Computed values

HISS predicts that a (0 0 1) slab of Ir-Rh-Co compound Ir8Rh2Co (C2/m, #12) (11.6 Å film) (remark: doubtful) has an electron work function of 4.85 eV.
r²SCAN gives a (1 0 0) slab of KLiS (potassium lithium sulfide) (P4/nmm, #129) (8.5 Å film) an E_surf of 0.47 J/m^2.